monoclinic PtTaTe₅ (#11), neutral tellurium vacancy defect (2-fold site), 28-site supercell, all Δμ = 0 relative to the elemental phases | DFT (LDA) (remark: doubtful: it includes the strain energy of another functional's geometry) | formation energy E_f: 2.1 eV
monoclinic WLa₂O₆ (#14), neutral oxygen vacancy defect (site 1 of 3), 36-site supercell, all Δμ = 0 relative to the elemental phases | DFT (r2SCAN) | formation energy E_f: 5.8 eV
monoclinic Al₂InSb₃ (#6), neutral indium vacancy defect (site 2 of 2), 24-site supercell, all Δμ = 0 relative to the elemental phases | DFT (r2SCAN) (remark: doubtful) | formation energy E_f: 2.8 eV
tetragonal ZnIr₄La₂Ge₃ (#115), neutral iridium vacancy defect (site 1 of 3), 30-site supercell, all Δμ = 0 relative to the elemental phases | PET-OMAD-S (machine-learned potential) | formation energy E_f: 1.6 eV